compound & symmetry & system & functional & remark & result \\
\hline
scheelite-type ScVO4 & I41/a & - & HSE06 & doubtful & direction-averaged hole mass m$_{h}$ (harmonic mean) 1.859 m_e \\
NbSe$_{2}$ (niobium diselenide) & P6$_{3}$/mmc, hexagonal & substitutional platinum impurity at the niobium site (PtNb) (site 2 of 2), 1 out of 16 & OFR2 & doubtful: the cells may differ in a second way, such as a distortion that only some of them made, so their differences needn't come from the stated change & mean density of states in a window of roughly ±0.4 eV centred on E$_{F}$ 0.519 states/eV per atom \\
Ti2Mn2Ir2ZnAl & P-4m2 & neutral Al vacancy, 32-atom cell & r2SCAN & doubtful & average outward displacement of the defect's nearest neighbors -0.196 angstrom; maximum displacement of a host atom from its unrelaxed position 0.429 angstrom \\
PtIr$_{2}$ & I4/mmm, tetragonal & substitutional nickel impurity at the platinum site (NiPt), 1 out of 9 & HSE06 & doubtful & M$_{tot}$ per cell 4.009 Bohr magnetons \\
K2TiO3 & Cmcm & Rb substituting for K, 1 in 12 & r2SCAN+D3(BJ)-ATM & - & computed largest gap near E$_{F}$ 4.069 eV; computed HOMO-LUMO gap 4.069 eV \\
Hf3S3Se2Te & P3m1 & neutral Hf vacancy (next to 3 S), 36-atom cell, from the pure elements & SevenNet-0 (machine-learned potential) & doubtful: it includes the strain energy of another functional's geometry & E$_{form}$ 3.64 eV \\
InAg$_{2}$BaSe$_{4}$ & I$\bar{4}$2m, tetragonal & (100)-oriented surface, slab thickness = 3.6 Å & r2SCAN+D3(BJ)-ATM+SOC & doubtful: it includes the strain energy of another functional's geometry & specific surface energy 0.46 J/m2 \\
Ni$_{3}$RuY$_{2}$P$_{4}$ & P$\bar{4}$m2, tetragonal & neutral phosphorus self-interstitial (P$_{i}$), 30-atom supercell, referenced to the pure elements & r2SCAN+rVV10 & doubtful: it includes the strain energy of another functional's geometry & E$_{form}$ 2.99 eV \\
Al$_{2}$CuSe$_{4}$ & I$\bar{4}$2m, tetragonal & (101)-oriented surface, slab thickness = 19.1 Å & SOGGA & - & work function Φ 5.69 eV \\
Y2HfPt3Si4 & P-4m2 & neutral Y vacancy, 30-atom cell, from the pure elements & r2SCAN & - & E$_{form}$ 4.38 eV \\
Ta3Mo13 & Amm2 & Nb substituting for Ta (site 1 of 2), 1 in 6 & HSE12s & - & mean density of states in a window of roughly ±0.4 eV centred on E$_{F}$ 0.409 states/eV per atom \\
Ni$_{3}$Pd$_{4}$Co$_{5}$ & Cm, monoclinic & neutral cobalt vacancy (VCo) (next to 6 Co, 1 Ni and 5 Pd), 36 atoms per supercell & PBEsol & - & mean density of states in a window of roughly ±0.4 eV centred on E$_{F}$ 1.166 states/eV per atom; spin polarisation of the electronic states near the Fermi level -66.96 %; M$_{tot}$ per cell 35.44 Bohr magnetons; highest spin magnetic moment among all atomic sites 1.919 Bohr magnetons \\
CoSb2-type iridium pernitride & - & (010)-oriented surface, slab thickness = 7.3 Å & TPSS & doubtful: it includes the strain energy of another functional's geometry & specific surface energy 2.34 J/m2 \\
Cu$_{3}$Ba$_{2}$O$_{5}$ & Cmmm, orthorhombic & - & PBEsol & - & softest optical mode frequency at q = 0 (negative if unstable) 52.80 1/cm \\
NbCr2Se6 & - & neutral Nb-on-Cr antisite in a sheet, 27-atom cell & PBEsol & - & vertical height h between the lowest and highest atoms 3.308 angstrom; average outward displacement of the defect's nearest neighbors 0.117 angstrom; maximum displacement of a host atom from its unrelaxed position 0.254 angstrom \\
Cu$_{2}$Nb & P6$_{3}$/mmc, hexagonal & (10$\bar{1}$0)-oriented surface, slab thickness = 8.4 Å & r2SCAN & - & mean density of states in a window of roughly ±0.2 eV centred on E$_{F}$ 0.990 states/eV per atom \\
SnCuCa & P31m, trigonal & neutral calcium self-interstitial (Ca$_{i}$), 27 atoms per supercell & HSE06 & - & mean density of states in a window of roughly ±0.4 eV centred on E$_{F}$ 0.349 states/eV per atom \\
Ti6MoCu & I4/mmm & (100) surface, 10.7 Å film & r2SCAN+SOC & - & mean density of states in a window of roughly ±0.2 eV centred on E$_{F}$ 1.114 states/eV per atom \\
Co$_{5}$Ca & P6/mmm, hexagonal & substitutional hafnium impurity at the calcium site (HfCa), 1 out of 6 & PBEsol & - & mean density of states in a window of roughly ±0.4 eV centred on E$_{F}$ 1.329 states/eV per atom; spin polarisation of the electronic states near the Fermi level -70.82 %; M$_{tot}$ per cell 44.91 Bohr magnetons; highest spin magnetic moment among all atomic sites 1.667 Bohr magnetons \\
GaNi$_{2}$V & Fm$\bar{3}$m, cubic & (110)-oriented surface, slab thickness = 4.0 Å & r2SCAN & - & specific surface energy 1.91 J/m2 \\
ZnNiBe$_{6}$ & R$\bar{3}$m, rhombohedral & (11$\bar{2}$0)-oriented surface, slab thickness = 9.2 Å & PET-OMat-S (machine-learned potential) & - & specific surface energy 1.50 J/m2 \\
Ga$_{2}$Rh$_{2}$Sr & P4/nmm, tetragonal & (100)-oriented surface, slab thickness = 8.7 Å & r2SCAN+SOC & - & work function Φ 3.71 eV \\
Hg$_{7}$ZnSe$_{4}$Te$_{4}$ & P3m1, trigonal & - & PET-OMAD-S+D3(BJ) (machine-learned potential) & - & Γ-point frequency of the computational cell's topmost phonon branch 190.4 1/cm; formation energy referenced to the P3m1 phases of Zn$_{2}$SeTe and Hg$_{2}$SeTe 7.201 meV per atom \\
KTaO3 & Pm-3m & Co substituting for Ta, 1 in 8 & PBEsol & doubtful: the moment doesn't fit the electron count, so bands are partly filled on this k-mesh & M$_{tot}$ per cell 2.199 Bohr magnetons; highest spin magnetic moment among all atomic sites 1.245 Bohr magnetons \\